## amorphous InGaZnO4, Ga atom (bonded to 4 O; 3.51 Å from the defect) at an O vacancy (charge +2; the missing O was bonded to 1 Ga and 2 Zn; nearest metals Zn at 2.6 Å, Zn at 2.8 Å, Zn at 2.9 Å, Ga at 2.9 Å and Ga at 3.5 Å)
r2SCAN meta-GGA results
remark: not checked against measurements; a learned potential made the glass; without the cell's charged background, about 0.2 eV higher per unit of positive charge; with the core hole its sign may differ
initial-state ΔBE(Ga 1s) vs. the Ga mean in the defect-free film: 0.35 eV
defect-induced initial-state shift in the Ga 1s binding energy of the same atom: 0.07 eV

## amorphous In-Ga-Zn oxide (In:Ga:Zn = 1:3:2), Ga atom (bonded to 5 O; 3.42 Å from the defect) at an O vacancy holding one H (charge -1; as H on metal; the missing O was bonded to 1 In, 1 Ga and 2 Zn; nearest metals Zn at 1.4 Å, Ga at 1.6 Å, Zn at 2.3 Å, In at 2.4 Å and Ga at 3.4 Å)
r2SCAN meta-GGA results
remark: not checked against measurements; a learned potential made the glass; it may ionize in a larger cell; metals trap two of the electrons, and in HSE06 such forms are almost never as stable as charge +1; without the cell's charged background, about 0.2 eV higher per unit of positive charge; with the core hole its sign may differ
initial-state ΔBE(Ga 1s) vs. the Ga mean in the defect-free film: -0.02 eV
defect-induced initial-state shift in the Ga 1s binding energy of the same atom: -0.21 eV